DFT results

Ru3Te2 (R32, no. 155) by PET-OMat-S (machine-learned potential) -> elastic constant C11 187.3 GPa, elastic constant C12 144.5 GPa, elastic constant C13 80.19 GPa, elastic constant C33 214.5 GPa, elastic constant C44 -157.3 GPa
Pd3Sc2Y (P4/mmm, no. 123), ε_biax = +1.6% in the (001) plane by PBEsol -> density of states within about 0.2 eV of the Fermi level 0.668 states/eV per atom, mean in-plane stress, positive in tension 2.843 GPa
Co3Ru7Mo2 (Pm, no. 6), +4.5% shear deformation between [100] and [010] by PBEsol -> density of states within about 0.4 eV of the Fermi level 0.926 states/eV per atom, spin polarisation near the Fermi level -0.48 %, largest spin moment on one atom 0.513 μB, energy relative to the unstrained cell 13.40 meV/atom, shear stress 7.385 GPa
NiPt2Fe (P4/mmm, no. 123), uniaxially strained by -0.5% along [100] by PBEsol -> density of states within about 0.2 eV of the Fermi level 0.927 states/eV per atom, spin polarisation near the Fermi level -55.13 %, largest spin moment on one atom 3.106 μB, energy relative to the unstrained cell 0.232 meV/atom, uniaxial stress, positive in tension -1.040 GPa
Mo2WS2Se4 (Cm, no. 8) by rev-vdW-DF2 -> volume 19.7 Å³/atom
Ga3CuPd4La2 (P-4m2, no. 115) by PBEsol+SOC -> calculated band gap 0.00 eV
CaCrCoC2 (I-4m2) by PBEsol -> density of states within about 0.2 eV of the Fermi level 0.723 states/eV per atom, spin polarisation near the Fermi level -25.13 %, shear modulus (Hill average) 63.93 GPa, Young's modulus (Hill average) 162.0 GPa, elastic constant C11 295.9 GPa, elastic constant C12 70.18 GPa
Ga2B4As3Sb3 (P3m1, no. 156) by r²SCAN -> transverse speed of sound in a polycrystal 3.564 km/s, elastic Debye temperature 439.4 K